Computed values

With r²SCAN with semicore states, we obtain for a Zn atom (bonded to 4 O at 1.87 to 2.10 Å) in amorphous InGaZnO4 with a low mass density of 5.24 g cm⁻³ (melt-quench model no. 6, without defects) (remark: such values missed their lab check; a learned potential made the glass; the sign means little, as η is near 1) a quadrupole coupling C_Q of ⁶⁷Zn of 30.4 MHz.

Calculations on a single gas-phase pair of neutral In and Ba atoms (lowest-energy state found, zero impact parameter, as a function of c.m. collision energy) with scalar-relativistic PBE0 (remark: not checked against measurements) yield a distance of closest approach (at 1 eV) of 2.465 Å, a distance of closest approach (at 3 eV) of 2.258 Å, a distance of closest approach (at 10 eV) of 1.933 Å, a distance of closest approach (at 30 eV) of 1.616 Å, a distance of closest approach (at 100 eV) of 1.274 Å and a distance of closest approach (at 300 eV) of 1.003 Å.

With RPBE//rev-vdW-DF2, we obtain for the surface reaction CH2CH_ads → CH2C_ads + H_ads on CoSi2(110), Co/Si termination (remark: not checked against measurements) a reaction energy (each species adsorbed separately) of 0.76 eV.

Calculations on a surface O atom (bonded to H and Si, and to Hf of the adsorbate; 0.1 Å above the adsorbate-free surface's top heavy atom) beside the adsorbed product of the step O-Hf(C5H5)(NMe2)2* + H → O-Hf(C5H5)(NMe2)* + HNMe2 (earlier: HfCp(NMe2)3 binds at O-H and loses NMe2 as HNMe2) on SiO2(101) (α-cristobalite, single SiOH: 4.9 nm⁻²) (surface coverage 0.61 nm⁻²) with r²SCAN ΔSCF on r²SCAN+rVV10 geometries (remark: its lab check passed, but had no case like this; the product may have lower forms) yield an initial-state part of the O 1s shift (relative to the substrate's own line) of 1.27 eV.

With DFT-PBEsol, we obtain for interstitial Ga in rutile GeO2 (P42/mnm) (in the lowest form on its migration path) (remark: a rival form or path lies close; not checked against measurements) a relaxation volume (charge +3, Fermi level at the valence band top) of 21.1 Å³ and a relaxation volume (charge +3, Fermi level at the conduction band bottom) of 45.8 Å³.

With DFT-PBEsol, we obtain for vacancy-compensated, anion-doped Pca2₁ ZrO2 with N on 3.12% of anion sites and 1.56% of O sites empty ((001) film, ε_biaxial = -2%, Zr32O61N2 per cell) (remark: not checked against measurements) a lattice constant a of 5.146 Å, a lattice constant b of 4.953 Å and a lattice constant c of 5.160 Å.

Calculations on an ordered monolayer of the thiol C12H26S (R-SH → RS* + ½ H2, R = dodecyl) on pristine Mo(110) (coverage 4.77 molecules nm⁻², 1 per surface cell) with optB88-vdW on rev-vdW-DF2 geometries (remark: this kind of calculation missed its lab check; such changes were mostly too negative; noisy by about 0.05 eV) yield a change in work function on coating of -1.99 eV.

Calculations on electron-impact dissociative attachment of MoOCl(OH) gas forming MoCl(OH) and O⁻ with ωB97M-V//ωB97X-D3(BJ) (remark: not checked against measurements) yield a thermochemical threshold energy at 0 K of 5.12 eV.